First-principles data

Formula  Case  Theory  Remark  S–T gap E_triplet − E_singlet (without ZPVE) [eV]
gaseous Ta(NtBu)Br2⁻  singlet, anion of: dibromo(tert-butylimido)tantalum  r2SCAN-D4//ωB97X-D3(BJ)  a ground state's spin is unsure  0.08